Simulation summary

Q: What does r²SCAN+rVV10 give for the reaction O(surface) + 2 HF(g) → 2 F(surface) + H2O(g) on rearranged form of fluorinated β-Ga2O3(010), with terminal F and bridging F, after replacing 0.7 O per nm² by 2 F each (surface unit cell of 1.37 nm²) (remark: not checked against measurements)?
A: The mean reaction energy (from zero up to this coverage) is -0.86 eV.

Q: What does r²SCAN+rVV10 give for the reaction NH3(g) → N(surface) + 3/2 H2(g) on RuAl(110) surface carrying 16.0 adsorbed nitrogen atoms per nm², with no adsorbates beforehand (surface unit cell of 1.00 nm²) (remark: this method missed its lab check; a rebuilt layer, which a real surface needn't reach; r2SCAN+rVV10's magnetism here may be an artefact)?
A: The mean reaction energy (from zero up to this coverage) is 0.46 eV.

Q: What does r²SCAN+rVV10 give for the reaction 1/2 Cl2(g) → Cl(surface) on initially bare NiSi(010), in the setting Pnma, whose b is the shortest axis, after adsorbing 0.9 Cl per nm² (1.13 nm² cell) (remark: not checked against measurements; the starting surface has a lower form)?
A: The mean reaction energy (from zero up to this coverage) is -2.60 eV.

Task: estimate the r²SCAN+rVV10 result for the reaction F(g) → F(surface) on initially unpassivated, dimerized diamond (100) in the symmetric (2×1) structure, after adsorbing 7.9 fluorine atoms per nm² (surface unit cell of 1.01 nm²) (remark: this method missed its lab check on metals; r2SCAN+rVV10's magnetism here may be an artefact).
Answer: mean reaction energy (from zero up to this coverage) -4.83 eV

Q: What does RPBE//r²SCAN+rVV10 give for the reaction O(surface) + H2S(g) → S(surface) + H2O(g) on initially bare monoclinic ZrO2(-111), after replacing 3.0 O per nm² by S (1.33 nm² cell) (remark: not checked against measurements)?
A: The mean reaction energy (from zero up to this coverage) is 0.00 eV and the mean reaction energy (from 1.5 per nm² up to this coverage) is 0.22 eV.

Q: What does HSE06//r²SCAN+rVV10 give for the reaction O(surface) + 1/2 S2(g) → S(surface) + 1/2 O2(g) on pristine m-HfO2(-111) after substitution of S for 0.8 O/nm² (surface unit cell of 1.31 nm²) (remark: not checked against measurements)?
A: The mean reaction energy (from zero up to this coverage) is 1.16 eV.

Q: What does rev-vdW-DF2//r²SCAN+rVV10 give for the reaction 1/2 Cl2(g) → Cl(surface) on TiN(111), with a full layer of O in the places of the next N, after adsorbing 19.4 Cl per nm² (surface unit cell of 0.93 nm²) (remark: not checked against measurements; a rebuilt layer, which a real surface needn't reach)?
A: The mean reaction energy (from zero up to this coverage) is -1.06 eV and the mean reaction energy (from 12.9 per nm² up to this coverage) is -0.84 eV.

Task: estimate the RPBE//r²SCAN+rVV10 result for the reaction H2O(g) → O(surface) + H2(g) on O-adsorbed Ru(10-10) (θ = 1.1 O/nm², initially adsorbate-free surface) (surface unit cell of 0.92 nm²) (remark: r2SCAN+rVV10 missed its lab check; its electronic state is in doubt; r2SCAN+rVV10's magnetism here may be an artefact).
Answer: mean reaction energy (from zero up to this coverage) -0.02 eV

Q: What does (RPA+rSE)@PBEsol//r²SCAN+rVV10 give for the reaction O(surface) + 2 HF(g) → 2 F(surface) + H2O(g) on surface of amorphous Al2O3, initially clean, on which O atoms at an areal density of 2.7 nm⁻² have each been replaced with 2 F (surface unit cell of 1.11 nm²) (remark: not checked against measurements; a rebuilt layer, which a real surface needn't reach; one patch of a glass that a learned potential made; the slab may be too thin)?
A: The mean reaction energy (from zero up to this coverage) is -2.48 eV.

Task: estimate the r²SCAN+rVV10 result for the reaction HF(g) → F(surface) + 1/2 H2(g) on F-adsorbed Ir(111) (θ = 5.2 F/nm², initially adsorbate-free surface) (surface unit cell of 0.76 nm²) (remark: this method missed its lab check).
Answer: mean reaction energy (from zero up to this coverage) 0.17 eV

Task: estimate the rev-vdW-DF2//r²SCAN+rVV10 result for the reaction 1/2 H2(g) → H(surface) on H-adsorbed W(110) (θ = 28.3 H/nm², initially adsorbate-free surface) (surface unit cell of 0.85 nm²) (remark: r2SCAN+rVV10 missed its lab check).
Answer: mean reaction energy (from zero up to this coverage) -0.33 eV and mean reaction energy (from 21.2 per nm² up to this coverage) 0.23 eV

Q: What does r²SCAN+rVV10 give for the reaction HF(g) → F(surface) + 1/2 H2(g) on Mo(110)-(2×1)-O (0.5 ML, threefold hollow sites) after adsorption of 10.7 F atoms/nm² (surface unit cell of 1.12 nm²) (remark: this method missed its lab check; a rebuilt layer, which a real surface needn't reach)?
A: The mean reaction energy (from zero up to this coverage) is -0.90 eV.